{"formula": "amorphous InGaZnO4", "case": "In atom (neighbours O at 2.05, 2.12, 2.23 and 2.29 Å; nearest metal Zn at 3.17 Å; 3.93 Å from the defect) at an O vacancy holding one H (charge 0; as H on metal; the missing O was bonded to 3 In; nearest metals In at 2.0 Å, In at 2.2 Å, In at 2.3 Å, Zn at 3.1 Å and In at 3.1 Å)", "xc": "LAK on r2SCAN geometries", "remark": "not checked against measurements; a learned potential made the glass; the structure isn't a minimum in HSE06; it may ionize in a larger cell; the isotropic part lacks core polarization; this form is never the stable one in HSE06", "isotropic ¹¹⁵In hyperfine coupling [MHz]": 695, "principal ¹¹⁵In hyperfine value (smallest in size) [MHz]": 666, "principal ¹¹⁵In hyperfine value (middle in size) [MHz]": 671, "principal ¹¹⁵In hyperfine value (largest in size) [MHz]": 750}